3R-molybdenum disulfide (R3m, No. 160), Zn dopant on a Mo site (ZnMo) by DD-RSH-CAM (remark: a charge may not be stable) → lowest stable charge state q -3 e
2H-WS2 (P63/mmc), Bi on W's site by HSE06 (remark: a charge may not be stable; this method missed its lab check) → lowest stable charge state q -2 e
orthorhombic ZrO₂ (zirconia) (Pca2₁, No. 29), Ge dopant on a Zr site (GeZr) by HSE06 → lowest stable charge state q -2 e
4H-silicon carbide, Cr dopant on a Si site (CrSi), lattice site of multiplicity 2 and Wyckoff letter b, bonded to 4 C, bond lengths averaging 1.89 Å by r2SCAN with HSE06 band edges (remark: this method missed its lab check) → lowest stable charge state q -1 e
α-Si3N4 (P31c), interstitial Pt by DD-RSH-CAM (remark: a lower state may be missing; a further charge may be stable; the carriers may be the host's own; a charge may not be stable; this method missed its lab check) → lowest stable charge state q -4 e
YAG (YAG), Cu interstitial defect (Cuᵢ) by r2SCAN with HSE06 band edges (remark: a lower state may be missing; a further charge may be stable) → lowest stable charge state q 0.00 e
orthorhombic HfZrO₄ (HZO) (Cmmm, No. 65), F interstitial defect (Fᵢ) by HSE06 (remark: a lower state may be missing; this method missed its lab check) → lowest stable charge state q -1 e
orthorhombic HfO₂ (hafnium oxide) (Pca2₁, No. 29), B dopant on a Hf site (BHf) by HSE06 (remark: not checked against measurements) → lowest stable charge state q -1 e
quartz (silica) (P3₂21, No. 154), Au interstitial defect (Auᵢ) by HSE06 (remark: a lower state may be missing; this method missed its lab check) → lowest stable charge state q -1 e
Si2ON2 (Cmc21), interstitial Mo by HSE06 (remark: a lower state may be missing; a charge may not be stable; a further charge may be stable; the carriers may be the host's own; this method missed its lab check) → lowest stable charge state q -4 e
diamond (carbon), As interstitial defect (Asᵢ) by HSE06 (remark: a lower state may be missing; a further charge may be stable; this method missed its lab check) → lowest stable charge state q 0.00 e
wurtzite CdSe (P63mc), Sb on Cd's site by HSE06 (remark: a further charge may be stable) → lowest stable charge state q 0.00 e
cubic calcium fluoride, W dopant on a Ca site (WCa) by r2SCAN with HSE06 band edges (remark: a further charge may be stable) → lowest stable charge state q 0.00 e
MgO (magnesium oxide), N interstitial defect (Nᵢ) by DD-RSH-CAM (remark: a lower state may be missing; the guest may have taken a host atom's site; a further charge may be stable; this method missed its lab check) → lowest stable charge state q -3 e
monoclinic InAl₇N₈ (Cm, No. 8), Co dopant on an In site (CoIn), ordered alloy by DD-RSH-CAM (remark: this method missed its lab check) → lowest stable charge state q -1 e
α-quartz germanium dioxide (P3₁21, No. 152), Mo interstitial defect (Moᵢ) by DD-RSH-CAM (remark: a lower state may be missing; this method missed its lab check) → lowest stable charge state q -2 e
rhombohedral ZnInGaO₄ (indium gallium zinc oxide) (R3m, No. 160), Ba dopant on an In site (BaIn) by DD-RSH-CAM (remark: a lower state may be missing; a further charge may be stable; this method missed its lab check) → lowest stable charge state q -1 e
cubic aluminum phosphide, As interstitial defect (Asᵢ) by HSE06 (remark: a lower state may be missing; this method missed its lab check) → lowest stable charge state q -1 e
ferroelectric LiTaO3 (R3c), interstitial Na by HSE06 (remark: a lower state may be missing; a further charge may be stable; this method missed its lab check) → lowest stable charge state q 0.00 e
Ge (germanium), substitutional Ir (IrGe) by DD-RSH-CAM (remark: a further charge may be stable; this method missed its lab check) → lowest stable charge state q -1 e
rhombohedral barium titanate (R3m, No. 160), Fe dopant on a Ba site (FeBa) by DD-RSH-CAM (remark: the carriers may be the host's own; a charge may not be stable; a further charge may be stable; this method missed its lab check) → lowest stable charge state q -2 e
α-gallium oxide (R3̄c, No. 167), Cu dopant on a Ga site (CuGa) by r2SCAN with HSE06 band edges (remark: a charge may not be stable; this method missed its lab check) → lowest stable charge state q -2 e
GeSi3 (P-4m2), Cu on Si's site, an ordered alloy, on the 2g site with 2 Si + 2 Ge neighbours at a mean 2.38 Å by DD-RSH-CAM (remark: a charge may not be stable; a further charge may be stable; this method missed its lab check) → lowest stable charge state q -2 e
2H-molybdenum diselenide, Cr dopant on a Mo site (CrMo) by r2SCAN+rVV10 with HSE06 band edges (remark: this method missed its lab check) → lowest stable charge state q -1 e
cubic Y2O3 (Ia-3), interstitial Au by DD-RSH-CAM (remark: a lower state may be missing; the carriers may be the host's own; a further charge may be stable; the guest may have taken a host atom's site; this method missed its lab check) → lowest stable charge state q -1 e
alpha-TeO2 (P41212), interstitial Cu by r2SCAN with HSE06 band edges (remark: a lower state may be missing) → lowest stable charge state q -1 e
rhombohedral lithium niobate (R3c, No. 161), Si interstitial defect (Siᵢ) by r2SCAN with HSE06 band edges (remark: a lower state may be missing; a further charge may be stable) → lowest stable charge state q 1 e
AlN (aluminum nitride), Co interstitial defect (Coᵢ) by HSE06 (remark: a lower state may be missing; this method missed its lab check) → lowest stable charge state q -1 e
cristobalite-like GeSe2 (I-42d), W on Ge's site by HSE06 (remark: a further charge may be stable) → lowest stable charge state q -2 e
cubic BN (boron nitride) (F4̄3m, No. 216), Cl interstitial defect (Clᵢ) by HSE06 (remark: a lower state may be missing; a further charge may be stable; this method missed its lab check) → lowest stable charge state q -1 e
zircon (ZrSiO₄), Ga dopant on a Zr site (GaZr) by DD-RSH-CAM (remark: the carriers may be the host's own; a charge may not be stable; a further charge may be stable; this method missed its lab check) → lowest stable charge state q -3 e
GaN (gallium nitride), Mo interstitial defect (Moᵢ) by DD-RSH-CAM (remark: a lower state may be missing; a further charge may be stable; this method missed its lab check) → lowest stable charge state q 0.00 e